Calculated properties

Calculations on Ni<sub>2</sub>SbTe<sub>2</sub> (P6<sub>3</sub>/mmc) with r2SCAN+rVV10 yield an E<sub>exfol</sub> of 27.4 meV/Å² and an exfoliation energy excluding the vdW contribution of 7.9 meV/Å².
Calculations on LiCa2IBr2ClF (P2_1/m, no. 11) with r2SCAN+rVV10 yield an incompressibility of 25 GPa.
With r2SCAN+rVV10, we obtain for the (101) surface of LiSr4BiTe3 (Pnma) an E<sub>surf</sub> of 0.66 J m⁻².
With an optimally tuned hybrid (PBE-based), we obtain for VCu<sub>2</sub>CsS<sub>4</sub> (Ama2) a tuned fraction of short-range exact exchange of 22.3 % and a position variance ⟨r²⟩ − ⟨r⟩² of the tuning Wannier function of 2.48 Å².
With LDA, we obtain for a Zn<sub>2</sub>CuCa<sub>2</sub>SrSi<sub>3</sub>(302) slab (Cmcm) an E<sub>surf</sub> of 1.14 J m⁻².
With band alignment in G0W0 (on r2SCAN's bands), we obtain for a ZnSbO<sub>3</sub>F(010) slab (Pca2<sub>1</sub>) a G0W0 ionization potential of 10.29 eV and an electron affinity χ of the lowest-energy surface from G_0W_0 of 7.33 eV.
With r²SCAN, we obtain for SbB<sub>4</sub>As<sub>3</sub>O<sub>16</sub> (P-4) a formation energy of -1.80 eV atom⁻¹.
Calculations on the (10-1) surface of MgRhCuCdSb2 (Cc) with r2SCAN+rVV10 yield an E<sub>surf</sub> of 1.08 J m⁻².